Computed values

compound	case	method	A(¹³C) principal value (smallest in magnitude) [MHz]	A(¹³C) principal value (second largest in magnitude) [MHz]	largest-magnitude principal component of the carbon-13 HFC tensor [MHz]	core polarisation term of the ¹³C isotropic HFCC [MHz]
4H-SiC	Cu on the Si site, 4H polytype, charge 0, spin 3/2, on the hexagonal site of Si, about C3v symmetry, nucleus: C with 4 Si at 1.88 to 1.90 Å, 4.77 Å from the atom with the most spin, mean of 3 alike	HSE06	2.26	2.32	5.56	-1.04